Simulation summary

| Compound | Symmetry | Case | Theory | Result |
|---|---|---|---|---|
| ScAgSn₂ | P4/mmm | - | WC | electronic DOS in a window of about ±0.2 eV centered on the Fermi energy 0.502 states/eV per atom |
| Ni5Sn | Cmmm | - | DFT (LDA) | electronic DOS in a window of about ±0.2 eV centered on the Fermi energy 1.431 states/eV per atom; maximum atom-resolved spin moment 0.000 μB |
| ZrAl₂Si₂ | P-3m1 | - | hybrid DFT (HSE06) | electronic DOS in a window of about ±0.2 eV centered on the Fermi energy 0.184 states/eV per atom |
| CaZn₂GaSi | I-4m2 | - | r2SCAN+SOC | electronic DOS in a window of about ±0.2 eV centered on the Fermi energy 0.207 states/eV per atom |
| BaRh₃B₂ | P6/mmm | (0001) in-plane biaxial strain of +1% | PBEsol+SOC | electronic DOS in a window of about ±0.2 eV centered on the Fermi energy 0.298 states/eV per atom |
| Ag₄Al | Immm | - | DFT (PBEsol) | electronic DOS in a window of about ±0.2 eV centered on the Fermi energy 0.245 states/eV per atom; arithmetic mean of the Voigt and Reuss shear moduli 32.56 GPa; aggregate Young's modulus Y (VRH) 89.45 GPa; Poisson's ratio (Voigt–Reuss–Hill average) 0.373; aggregate compressional wave velocity VP 4.159 km/s; vt (polycrystal) 1.869 km/s |
| Ta2V3Nb | R-3m | - | DFT (r2SCAN) | electronic DOS in a window of about ±0.2 eV centered on the Fermi energy 1.096 states/eV per atom; Drude plasma energy ħω_p averaged over directions 3.238 eV; in-plane Drude plasma frequency 2.981 eV; ħω_p,c 3.700 eV; ρ × λ (directional average) 12.33 10⁻¹⁶ Ω m²; ρ0λ within the basal plane 13.76 10⁻¹⁶ Ω m² |
| VCoSi | P-62m | - | AM05 | electronic DOS in a window of about ±0.2 eV centered on the Fermi energy 1.118 states/eV per atom; maximum atom-resolved spin moment 0.000 μB |
| Ag3Al5 | P2/m | - | rev-vdW-DF2 | electronic DOS in a window of about ±0.2 eV centered on the Fermi energy 0.317 states/eV per atom |
| Hf3Zr | Pmm2 | on the lattice of Sc3Zr | HISS+SOC | electronic DOS in a window of about ±0.2 eV centered on the Fermi energy 0.476 states/eV per atom; mean Fermi velocity ⟨vF⟩ 5.695 10⁵ m/s |
| Ta₂NbRh | P4/mmm | - | DFT (r2SCAN) | electronic DOS in a window of about ±0.2 eV centered on the Fermi energy 0.689 states/eV per atom; mean Fermi velocity ⟨vF⟩ 4.206 10⁵ m/s |
| TiNbIr₆ | P4/mmm | - | DFT (PBEsol) | electronic DOS in a window of about ±0.2 eV centered on the Fermi energy 0.515 states/eV per atom; arithmetic mean of the Voigt and Reuss shear moduli 208.8 GPa; aggregate Young's modulus Y (VRH) 518.9 GPa; elastic stiffness c11 530.7 GPa; elastic stiffness c12 239.0 GPa; elastic stiffness c13 238.7 GPa |
| β-Ti₃Au | - | - | DFT (r2SCAN) | electronic DOS in a window of about ±0.2 eV centered on the Fermi energy 0.895 states/eV per atom |
| hexagonal YSi₂ | - | uniaxially strained by +0.8% along [0001] | MN12-SX | electronic DOS in a window of about ±0.2 eV centered on the Fermi energy 0.576 states/eV per atom; mean Fermi velocity ⟨vF⟩ 7.110 10⁵ m/s |
| ScRh₃B₂ | P6/mmm | - | r2SCAN+SOC | electronic DOS in a window of about ±0.2 eV centered on the Fermi energy 0.394 states/eV per atom |
| TiRh₂Sn | I4/mmm | - | MS1 | electronic DOS in a window of about ±0.2 eV centered on the Fermi energy 0.327 states/eV per atom; mean Fermi velocity ⟨vF⟩ 2.662 10⁵ m/s |
| YZrCu2In2 | P-6m2 | - | r2SCAN+SOC | electronic DOS in a window of about ±0.2 eV centered on the Fermi energy 0.771 states/eV per atom |
| LiAg | Fd-3m | - | PBEsol+SOC | electronic DOS in a window of about ±0.2 eV centered on the Fermi energy 0.336 states/eV per atom |
| Nb₃Zn₂In | P4/mmm | - | DFT (r2SCAN) | electronic DOS in a window of about ±0.2 eV centered on the Fermi energy 0.464 states/eV per atom |
| delta-Al3Ni2 | P-3m1 | +2.25% shear strain between [0001] and [11-20] | hybrid DFT (HSE06) | electronic DOS in a window of about ±0.2 eV centered on the Fermi energy 0.206 states/eV per atom; E_strained − E_unstrained 2.132 meV atom⁻¹; shear stress 2.290 GPa |
| TiRh₃ | Pm-3m | - | WC | electronic DOS in a window of about ±0.2 eV centered on the Fermi energy 0.927 states/eV per atom; mean Fermi velocity ⟨vF⟩ 4.039 10⁵ m/s |
| PdNi₂Al | P4/mmm | under 2.5 GPa pressure | DFT (r2SCAN) | electronic DOS in a window of about ±0.2 eV centered on the Fermi energy 0.600 states/eV per atom; mean Fermi velocity ⟨vF⟩ 3.276 10⁵ m/s; spin polarisation in the vicinity of the Fermi level -64.99 %; maximum atom-resolved spin moment 0.442 μB |
| V₂Sn | I4/mmm | (100) in-plane biaxial strain of -1% | r2SCAN+SOC | electronic DOS in a window of about ±0.2 eV centered on the Fermi energy 0.625 states/eV per atom; mean Fermi velocity ⟨vF⟩ 3.347 10⁵ m/s; E_strained − E_unstrained 2.254 meV atom⁻¹; mean in-plane stress σ∥ (positive = tensile) -2.396 GPa |
| Pb5Si3 | Amm2 | - | DFT (r2SCAN) | electronic DOS in a window of about ±0.2 eV centered on the Fermi energy 0.421 states/eV per atom |
| Ag₅Sn | C2 | (100) in-plane biaxial strain of -3% | LDA (VWN) | electronic DOS in a window of about ±0.2 eV centered on the Fermi energy 0.270 states/eV per atom |
| LiZrIn₆ | P4/mmm | - | MGGAC | electronic DOS in a window of about ±0.2 eV centered on the Fermi energy 0.325 states/eV per atom |
| FeNi₂Ge | Fm-3m | - | DFT (r2SCAN) | electronic DOS in a window of about ±0.2 eV centered on the Fermi energy 0.571 states/eV per atom; mean Fermi velocity ⟨vF⟩ 4.539 10⁵ m/s; spin polarisation in the vicinity of the Fermi level -29.27 %; maximum atom-resolved spin moment 3.090 μB |
| CoAl₄ | R-3m | - | optPBE-vdW | electronic DOS in a window of about ±0.2 eV centered on the Fermi energy 0.498 states/eV per atom; spin polarisation in the vicinity of the Fermi level -18.06 %; maximum atom-resolved spin moment 0.582 μB |
| CaPt₃Al₂ | P6/mmm | - | optB88-vdW | electronic DOS in a window of about ±0.2 eV centered on the Fermi energy 0.272 states/eV per atom; arithmetic mean of the Voigt and Reuss shear moduli 71.50 GPa; aggregate Young's modulus Y (VRH) 182.5 GPa; elastic stiffness c11 229.9 GPa; elastic stiffness c12 72.08 GPa; elastic stiffness c13 85.95 GPa |
| AgO | P4₂/mmc | - | BLYP | electronic DOS in a window of about ±0.2 eV centered on the Fermi energy 0.472 states/eV per atom; mean Fermi velocity ⟨vF⟩ 3.417 10⁵ m/s; Drude plasma energy ħω_p averaged over directions 3.147 eV; in-plane Drude plasma frequency 2.772 eV; ħω_p,c 3.787 eV; ρ × λ (directional average) 18.64 10⁻¹⁶ Ω m² |
| NbAuAl | P-6m2 | at the lattice parameters of HfAuAl | DFT (PBEsol) | electronic DOS in a window of about ±0.2 eV centered on the Fermi energy 0.606 states/eV per atom; mean Fermi velocity ⟨vF⟩ 2.585 10⁵ m/s; Drude plasma energy ħω_p averaged over directions 2.616 eV; in-plane Drude plasma frequency 2.560 eV; ħω_p,c 2.725 eV; ρ × λ (directional average) 20.01 10⁻¹⁶ Ω m² |
| Pd₂AuZn₃ | P4/mmm | under 10 GPa pressure | LAK | electronic DOS in a window of about ±0.2 eV centered on the Fermi energy 0.286 states/eV per atom |